DFT results

EuIr3P in I4mm, no. 107 was studied in r²SCAN, where its net magnetic moment equals 1.2 μB/atom.
Within r²SCAN, elpasolite K2NaScF6 in Fm-3m, no. 225 is found to have an electronic permittivity by r2SCAN of 2.03.
Within r²SCAN, FrFeSn2O6 in P-1, no. 2 is found to have a net magnetic moment of 0.0 μB/atom.
CsAuS in Cmcm, no. 63 was studied in HSE, where its calculated least direct gap equals 2.97 eV.